According to ωB97M-V/SMD//B3LYP-D4, the intermediate state in In-O bond cleavage by H2SO4(aq) in In2O3 modeled as the cluster In(OH)2(H2O)-OIn(OH)2(H2O) (3 further explicit waters, etchant at 1 mol/L, its parts already together, a path on which the metal first binds the new group; at this point: with the bond whole and a new group other than water on the metal) has a In-O Wiberg bond order (bond to the leaving group) of 0.37, an intrinsic atomic orbital charge on the central In of 1.57 e and an intrinsic atomic orbital charge on the leaving O of -0.91 e.